First-principles data

When a Mn_Be center in zinc blende BeS (1 of 27 replaced) is calculated with PBEsol+DMFT, the largest paramagnetic-state d-shell local moment at long times is 4.713 Bohr magnetons and the largest instantaneous d-electron local moment is 4.744 Bohr magnetons.